Simulation summary

Calculations on SrGaAlS4 (P4/nbm) with r2SCAN+D3(BJ)-ATM+SOC yield a volume of 23 Å³ per atom.